DFT results

* α-cristobalite SiO2(101) with 4.9 single silanols per nm², band of the Hf-O stretch of OH bonded to Hf (mixed with the Hf-O stretch of O bonded to Hf and Ti; Hf-O stretch of OH bonded to Hf and Ti; one mode per cell) at the reacting site after the step Hf-O-H* + TiCl4 → Hf-O-TiCl3* + HCl (earlier: HfCl4 binds at O-H and loses Cl as HCl, then H2O replaces the grafted group's Cl with OH, releasing HCl (three times)), 1.6 nm² cell: DFT-PBEsol (remark: such values missed their lab check in r2SCAN+rVV10; the product may have lower forms; less sure, as it couples to atoms that were held) ν̃_harm 627 1/cm